First-principles data

transition-state theory on rev-vdW-DF2//r2SCAN+rVV10 gives the reaction SiHCl3(g) + H* → SiHCl2* + HCl(g) (exchange with a surface group; the two bonds swap partners) at a surface Si atom that is rebonded to a step on H-terminated Si(001)-(2×1) with rebonded SB steps (surface cell area 4.73 nm²) (remark: not checked against measurements) a common logarithm of the barrier-crossing frequency per free site, in s⁻¹, from the gas at 1 Torr and 400 °C of -8.5, a common logarithm of the barrier-crossing frequency per free site, in s⁻¹, from the gas at 1 Torr and 600 °C of -6.0, a common logarithm of the barrier-crossing frequency per free site, in s⁻¹, from the gas at 1 Torr and 800 °C of -4.3, a common logarithm of the barrier-crossing frequency per free site, in s⁻¹, from the gas at 1 Torr and 1000 °C of -3.2, a log10 k (s⁻¹) for barrier crossing from the adsorbed state, 400 °C of 0.5 and a log10 k (s⁻¹) for barrier crossing from the adsorbed state, 600 °C of 3.4.